Computed values

Cu2Au2Bi (space group P4/mbm) | r2SCAN | bare Drude plasma energy 6.51 eV | minimum Drude plasma frequency over polarization directions 6.17 eV | energy of the lowest-lying plasmon 11.87 eV | −Re(ε)/Im(ε) at a wavelength of 633 nm 0.44 | solar energy absorption of an opaque layer 30 % | daylight transmittance of a 10 nm film 19 %
Li2Fe3PtO8 (space group #166) | r2SCAN+U | bare Drude plasma energy 1.49 eV | solar energy absorption of an opaque layer 82 % | daylight transmittance of a 10 nm film 78 % | width of the hyperbolic region 0.00 eV | mean ε2 over 800–2500 nm (interband only, no Drude term) 2.3
ordered In0.75Ga0.25Bi (space group #215) | r2SCAN+rVV10 | bare Drude plasma energy 3.42 eV | energy of the lowest-lying plasmon 12.16 eV | solar energy absorption of an opaque layer 46 % | daylight transmittance of a 10 nm film 19 % | mean ε2 over 800–2500 nm (interband only, no Drude term) 18
Ti5Al2C3 MAX phase | r2SCAN | bare Drude plasma energy 3.48 eV | minimum Drude plasma frequency over polarization directions 1.57 eV | energy of the lowest-lying plasmon 16.71 eV | solar energy absorption of an opaque layer 49 % | daylight transmittance of a 10 nm film 27 % | width of the hyperbolic region 0.00 eV
Ta4Pd2N (space group #227) | r2SCAN | bare Drude plasma energy 2.03 eV | energy of the lowest-lying plasmon 17.32 eV | solar energy absorption of an opaque layer 44 % | daylight transmittance of a 10 nm film 19 % | mean ε2 over 800–2500 nm (interband only, no Drude term) 40
CaAu4Ge (space group Pmma) | r2SCAN | bare Drude plasma energy 4.28 eV | minimum Drude plasma frequency over polarization directions 3.06 eV | energy of the lowest-lying plasmon 11.39 eV | −Re(ε)/Im(ε) at a wavelength of 633 nm 0.15 | solar energy absorption of an opaque layer 37 % | daylight transmittance of a 10 nm film 25 %
Ag2Au4Al (space group Cmmm) | r2SCAN | bare Drude plasma energy 6.96 eV | minimum Drude plasma frequency over polarization directions 5.95 eV | −Re(ε)/Im(ε) at a wavelength of 633 nm 1.6 | solar energy absorption of an opaque layer 20 % | daylight transmittance of a 10 nm film 31 % | width of the hyperbolic region 0.00 eV
BaMgPdGe2 (space group #119) | r2SCAN | bare Drude plasma energy 4.29 eV | minimum Drude plasma frequency over polarization directions 4.22 eV | energy of the lowest-lying plasmon 12.26 eV | solar energy absorption of an opaque layer 50 % | daylight transmittance of a 10 nm film 32 % | width of the hyperbolic region 0.00 eV
Au6Zn7 (space group #166) | r2SCAN | bare Drude plasma energy 5.81 eV | minimum Drude plasma frequency over polarization directions 5.35 eV | −Re(ε)/Im(ε) at a wavelength of 633 nm 0.67 | solar energy absorption of an opaque layer 28 % | daylight transmittance of a 10 nm film 15 % | width of the hyperbolic region 0.00 eV
ZrCuP (space group #129) | r2SCAN | bare Drude plasma energy 3.20 eV | minimum Drude plasma frequency over polarization directions 3.03 eV | energy of the lowest-lying plasmon 18.68 eV | solar energy absorption of an opaque layer 47 % | daylight transmittance of a 10 nm film 25 % | width of the hyperbolic region 0.00 eV
Heusler Fe2VGe | r2SCAN | bare Drude plasma energy 3.71 eV | energy of the lowest-lying plasmon 21.46 eV | solar energy absorption of an opaque layer 43 % | daylight transmittance of a 10 nm film 15 % | mean ε2 over 800–2500 nm (interband only, no Drude term) 29
Ba4YBi3O12 (space group Im-3m) | r2SCAN | bare Drude plasma energy 1.78 eV | energy of the lowest-lying plasmon 0.98 eV | width of the transparency window above the plasmon 0.59 eV | solar energy absorption of an opaque layer 80 % | daylight transmittance of a 10 nm film 78 % | mean ε2 over 800–2500 nm (interband only, no Drude term) 1.1
TiNbB2 (space group #38) | r2SCAN | bare Drude plasma energy 4.75 eV | minimum Drude plasma frequency over polarization directions 3.55 eV | energy of the lowest-lying plasmon 21.51 eV | solar energy absorption of an opaque layer 47 % | daylight transmittance of a 10 nm film 25 % | width of the hyperbolic region 0.00 eV
Sr2Ag6Ga3 (space group #167) | r2SCAN | bare Drude plasma energy 2.95 eV | minimum Drude plasma frequency over polarization directions 2.71 eV | energy of the lowest-lying plasmon 9.68 eV | −Re(ε)/Im(ε) at a wavelength of 633 nm 0.40 | solar energy absorption of an opaque layer 36 % | daylight transmittance of a 10 nm film 25 %
Na2HgPb (space group #63) | r2SCAN | bare Drude plasma energy 2.23 eV | minimum Drude plasma frequency over polarization directions 1.10 eV | energy of the lowest-lying plasmon 8.85 eV | −Re(ε)/Im(ε) at a wavelength of 633 nm 0.50 | solar energy absorption of an opaque layer 40 % | daylight transmittance of a 10 nm film 28 %
Zr2Au3Al2 (space group #12) | r2SCAN | bare Drude plasma energy 2.73 eV | minimum Drude plasma frequency over polarization directions 1.89 eV | energy of the lowest-lying plasmon 13.78 eV | solar energy absorption of an opaque layer 44 % | daylight transmittance of a 10 nm film 20 % | width of the hyperbolic region 0.00 eV
CoZn2Si (space group #194) | r2SCAN | bare Drude plasma energy 5.18 eV | minimum Drude plasma frequency over polarization directions 2.51 eV | energy of the lowest-lying plasmon 17.56 eV | solar energy absorption of an opaque layer 49 % | daylight transmittance of a 10 nm film 29 % | width of the hyperbolic region 0.29 eV
Rh4Ir4Pt (space group #139) | r2SCAN | bare Drude plasma energy 7.53 eV | minimum Drude plasma frequency over polarization directions 7.44 eV | −Re(ε)/Im(ε) at a wavelength of 633 nm 0.90 | solar energy absorption of an opaque layer 18 % | daylight transmittance of a 10 nm film 9 % | width of the hyperbolic region 0.00 eV
Y2Ag3Sn (space group #69) | r2SCAN | bare Drude plasma energy 3.21 eV | minimum Drude plasma frequency over polarization directions 3.08 eV | energy of the lowest-lying plasmon 11.81 eV | −Re(ε)/Im(ε) at a wavelength of 633 nm 0.38 | solar energy absorption of an opaque layer 43 % | daylight transmittance of a 10 nm film 38 %
CuAgZn6 (space group #123) | r2SCAN | bare Drude plasma energy 8.37 eV | minimum Drude plasma frequency over polarization directions 8.21 eV | energy of the lowest-lying plasmon 12.42 eV | −Re(ε)/Im(ε) at a wavelength of 633 nm 0.47 | solar energy absorption of an opaque layer 25 % | daylight transmittance of a 10 nm film 13 %
Pd3S8 (space group R-3) | r2SCAN | bare Drude plasma energy 3.64 eV | minimum Drude plasma frequency over polarization directions 3.58 eV | energy of the lowest-lying plasmon 21.16 eV | −Re(ε)/Im(ε) at a wavelength of 633 nm 0.66 | solar energy absorption of an opaque layer 48 % | daylight transmittance of a 10 nm film 63 %
MgCu4Zn2 (space group #139) | r2SCAN | bare Drude plasma energy 7.09 eV | minimum Drude plasma frequency over polarization directions 6.92 eV | energy of the lowest-lying plasmon 12.04 eV | −Re(ε)/Im(ε) at a wavelength of 633 nm 1.4 | solar energy absorption of an opaque layer 21 % | daylight transmittance of a 10 nm film 27 %
Ta10Ga6N (space group P-31m) | r2SCAN | bare Drude plasma energy 2.89 eV | minimum Drude plasma frequency over polarization directions 1.92 eV | energy of the lowest-lying plasmon 20.27 eV | solar energy absorption of an opaque layer 45 % | daylight transmittance of a 10 nm film 18 % | width of the hyperbolic region 0.00 eV
Ti4PdN2 (space group #63) | r2SCAN | bare Drude plasma energy 3.24 eV | minimum Drude plasma frequency over polarization directions 2.02 eV | energy of the lowest-lying plasmon 11.56 eV | −Re(ε)/Im(ε) at a wavelength of 633 nm 0.10 | solar energy absorption of an opaque layer 43 % | daylight transmittance of a 10 nm film 27 %